| compound | symmetry | system | method | remark | result |
|---|---|---|---|---|---|
| dissociation of adsorbed HF into adsorbed F and H on Al-terminated Al₃Ta(110) | - | - | RPBE//rev-vdW-DF2 | - | E_a from the adsorbed reactant 0.26 eV; transition-state energy referenced to the vapour-phase reactant 0.09 eV |
| amorphous SiO₂ (densified) | - | one CH4 molecule, energetically preferred site in one glass model, centered 2.68 Å from the nearest atom of the unperturbed network, closest approach H–O at 2.35 Å, guest at rest | r²SCAN+rVV10 | the glass is a bond-switching model | net Bader charge on the molecule 0.00 e; maximum intramolecular bond length d_max 1.090 Å; largest shift in position of a host atom 0.21 Å; strain energy E_strain of the host glass 0.10 eV |
| ordered Hf₀.₅Zr₀.₅O₂ | Pc, monoclinic | point defect Cu_Hf, polar orthorhombic phase, Hf and Zr in alternate (001) planes, charge -1, spin 1, about C1 symmetry, nucleus: O with 2 Zr at 2.07 to 2.17 Å and 1 Hf at 2.15 Å, 2.44 Å from the atom with the most spin | PBEsol on HSE06 geometries | - | ¹⁷O isotropic hyperfine coupling constant -6.44 MHz; electron–nuclear dipolar coupling constant T for ¹⁷O (A∥ = A_iso + 2T) -5.12 MHz; eQV_zz/h at the ¹⁷O nucleus -1.62 MHz; atomic spin population (Voronoi partitioning) 0.067 electrons |
| low-density amorphous InGaZnO₄ (4.75 g/cm³) | - | In atom (neighbours O at 2.10, 2.10, 2.10, 2.21 and 2.35 Å; H at 2.28 Å; nearest metal Ga at 2.96 Å; 2.28 Å from the defect) at an O vacancy holding two H (charge +1; as two H on metals; the missing O was bonded to 2 In and 1 Ga; nearest metals Ga at 1.7 Å, In at 2.0 Å, In at 2.4 Å, Ga at 3.3 Å and Zn at 3.9 Å) | HSE06 on r²SCAN geometries | a learned potential made the glass; the structure isn't a minimum in HSE06; this method's Ga and In couplings were 30 to 70% too small in two measured radicals; the isotropic part lacks core polarization; this form is never the stable one in HSE06 | isotropic hyperfine constant A_iso of ¹¹⁵In -160 MHz; A_min(¹¹⁵In) (hyperfine principal value of smallest magnitude) -150 MHz; principal ¹¹⁵In hyperfine coupling constant of intermediate magnitude -163 MHz; largest-magnitude principal value of the ¹¹⁵In hyperfine tensor -167 MHz |
| a free-standing (101) film of 5 cation layers cut from tetragonal (P42/nmc) HfO2 | - | indexed on a 3.6 × 3.6 × 5.2 Å cell, with 2 × (O replaced by 2 F) on each face per 45 Å² cell | r²SCAN on r²SCAN+rVV10 geometries | not checked against measurements; it may have no barrier to the lower form; only metastable | surface energy σ (mean of both faces, relative to the crystal and free HF and H2O at 0 K) -0.32 J/m2; E_rel w.r.t. bulk monoclinic P21/c, HF(g) and H₂O(g) at 0 K 59.6 meV per cation; reaction energy ΔE_r of the pristine film with HF, releasing H₂O, per O replaced by 2 F (negative if favourable) -2.275 eV; absolute vacuum-level difference between the two surfaces 0.02 eV |
| zinc-blende GeSi | F-43m | Co on Ge's site, ordered model, charge -1, no free-carrier scattering, 1e20 defects/cm³ | r²SCAN + T-matrix and Boltzmann transport | this method missed its lab check on dopants that give free carriers; rough, as its electronic state depends on the k-points; the real, disordered material conducts heat much less well; rough, as its distortion may be an artifact of one k-point | κ_lat(200 K) 44.3 W m⁻¹ K⁻¹; κ_lat(400 K) 28.9 W m⁻¹ K⁻¹; κ_lat(600 K) 22.7 W m⁻¹ K⁻¹ |
| surface dissociation step PF₃* + * → PF₂* + F* on Al/Ir-terminated IrAl(110) | - | - | RPBE//rev-vdW-DF2 | no saddle, as the path falls straight to the products | energy of the highest point on the proposed path relative to the adsorbed reactant 0.49 eV; maximum energy along the proposed reaction path, relative to the gas-phase reactant -0.94 eV |
| tetragonal (P42/nmc) ZrO₂ co-doped with Y on 6.25% and Ge on 3.12% of the cation sites, with compensating vacancies on 1.56% of the O sites | - | relaxed lattice parameters and positions (zero stress), one Zr₂₉Y₂GeO₆₃ SQS, no configurational averaging | DFT-LDA | not checked against measurements | shortest lattice parameter of the pseudocubic cell 5.051 Å; intermediate axis length of the pseudocubic unit cell 5.051 Å; largest pseudocubic lattice parameter 5.089 Å |
| [La(C₂O₄)(H₂O)₆]+ (solvent: water) | - | dodecahedral, singlet, ligand bound by 2 carboxyl O; ligand, in any protonation state: oxalate | ωB97M-V/SMD//B3LYP-D4 with 12 explicit outer waters | - | summed IAO partial charge of the outer waters 0.44 e |
| diamond cubic silicon | Fd3̄m, cubic | point defect Mn_Si, charge +1, spin 1, about Td symmetry, nucleus: Si with 4 Si at 2.35 to 2.36 Å, 3.88 Å from the atom with the most spin, mean of 12 alike | DD-PBE0 on HSE06 geometries | may be spin-contaminated | atomic spin population (Voronoi partitioning) -0.014 electrons |
| Al(CH₂CHCH₂)(C₂H₅)₂(a) → Al(C₂H₅)₂(a) + CH₂CHCH₂(a), CoAl(110), Al/Co termination | - | - | optB88-vdW//rev-vdW-DF2 | the same calculation in rev-vdW-DF2 missed its lab check; a bond is so stretched that an adsorbate may be little more than its pieces; the saddle has no imaginary mode on a rigid slab | E_a from the adsorbed reactant 0.19 eV |
| pristine Ir(111) | - | reaction MoCl5 → MoCl4* + Cl*, 1.02 nm² periodic slab model | RPBE//r²SCAN+rVV10 | r2SCAN+rVV10 missed its lab check on barriers | energy barrier with respect to the adsorbed state 0.17 eV; transition-state energy relative to the separated reactants -1.09 eV |
| B_i at the (113) twin in C54 TiSi₂ | - | most stable site, one solute atom per 0.72 nm², with a the shortest axis and c the longest | r²SCAN | - | closest B-Si separation at the solute atom 2.00 Å; closest B-Ti separation at the solute atom 2.40 Å; Bader charge of solute B -1.93 e; Voronoi volume of the B solute 10.5 Å³ |
| amorphous In-Ga-Zn-O (In:Ga:Zn = 1:2:1) | - | In atom (bonded to 5 O; 3.49 Å from the defect) at an O vacancy holding one H (charge -1; as H on metal; the missing O was bonded to 1 In, 2 Ga and 1 Zn; nearest metals Zn at 1.8 Å, In at 2.2 Å, Ga at 2.4 Å, Ga at 3.1 Å and Zn at 3.4 Å) | r²SCAN | such values missed their lab check, which had only other elements; a learned potential made the glass; it may ionize in a larger cell; metals trap two of the electrons, and in HSE06 such forms are almost never as stable as charge +1 | ¹¹⁵In C_Q -272 MHz; η (EFG) 0.38 |
| amorphous Si₃N₄ with 4.3 × 10¹⁴ F/cm² and 4.3 × 10¹⁴ NH/cm² | - | reaction SiMe3(NMe2) → SiMe3* + NMe2* (opening one of the surface's Si-N bonds; SiMe3(NMe2) = (dimethylamino)trimethylsilane), 1.16 nm² periodic slab model | optB88-vdW//r²SCAN+rVV10 | not checked against measurements; its edge-sharing tetrahedra may be unusually reactive; one patch of a glass that a learned potential made; the slab has a lower form | reaction energy with the products still adsorbed, referenced to the separated reactants -0.95 eV |
| gaseous titanium tetrafluoride (TiF4) | - | F atom (bonded to Ti; one of 4 alike), isolated molecule | r²SCAN on r²SCAN+rVV10 geometries | - | initial-state Bader charge of F (no core hole) -0.60 e; final-state Bader charge of F, including the core-hole charge 0.08 e |